Simulation summary

Within PBEsol on rescaled r2SCAN geometries, a free-standing (110) slab, 0.68 nm thick, of tetragonal tungsten disilicide (WSi2) (I4/mmm, #139) (thickness: 3 atomic layers, top-side adsorbate: ordered O at 5.6 atoms/nm², temperature: 300 K, transport direction: [1-10]) (remark: not checked against measurements) is found to have a ballistic conductance per unit width for a Fermi level shift of -0.2 eV of 6.18 G₀/nm, a ballistic conductance per unit width for a Fermi level shift of -0.1 eV of 6.84 G₀/nm, a ballistic conductance per unit width for a Fermi level shift of +0.1 eV of 4.53 G₀/nm and a ballistic conductance per unit width for a Fermi level shift of +0.2 eV of 3.69 G₀/nm.
An In atom (bonded to 6 O; 3.28 Å from the defect) at interstitial H (charge -1; as a hydroxyl; nearest metals In at 2.4 Å, In at 2.5 Å, Ga at 2.9 Å, Ga at 2.9 Å and In at 3.1 Å) in non-crystalline In–Ga–Zn oxide with [In]:[Ga]:[Zn] = 4:2:3 was studied in r2SCAN meta-GGA (remark: such values missed their lab check, which had only other elements; a learned potential made the glass; it may ionize in a larger cell; metals trap two of the electrons, and in HSE06 such forms are almost never as stable as charge +1; includes a lasting rearrangement of the glass), where its nuclear quadrupole interaction constant C_Q(¹¹⁵In) equals 199 MHz and its electric field gradient asymmetry parameter equals 0.82.